| Formula | System | Theory | Remark | Result |
|---|---|---|---|---|
| Br-covered Si(001)-2×1 | reaction H(g) + Br* → HBr(g) (abstraction by a radical) at a surface Si atom, 2.36 nm² cell | HSE06-D3(BJ)//r2SCAN+rVV10 with a CCSD(T) cluster correction | not checked against measurements | adsorption energy before reaction (negative if bound) -0.03 eV; net reaction energy including product desorption, from separated reactants to separated products -0.29 eV; reaction energy from separated reactants to adsorbed products, before desorption -0.57 eV; desorption energy of the gaseous product 0.28 eV |
| low-cristobalite SiO2(101) carrying 4.9 single silanol (≡Si–OH) sites per nm² | etch step (*O)3HfF + H2O(g) → (*O)2HfF(OH)···*OH (H2O adding across the Hf-O back bond; Hf in place of the reacting Si atom), 1.63 nm² cell | HSE06-D3(BJ)//r2SCAN+rVV10 | not checked against measurements | reactant adsorption energy (negative if bound) -1.01 eV; ΔE (separated reactants → product) -0.29 eV; relative energy of the product at the best site found (separated reactants as zero) -0.65 eV |